| crystal | space group | case | method | mean electron mass [m_e] | expt. |
|---|---|---|---|---|---|
| MoSe2 | P-6m2 | 1.5 GPa | revTPSS | 0.60 | MoSe2 (P63/mmc): electron mass = 0.8 m_e (monolayer) |